Calculated properties

DFT (r2SCAN) run on amorphous In–Mg mixed oxide, In:Mg = 5:1 in at.% (remark: a learned potential made the glass; not checked against measurements) finished: fraction of O atoms with coordination number 3 = 16 %, fraction of O atoms with coordination number 4 = 81 %, fraction of O atoms with coordination number 5 = 2 %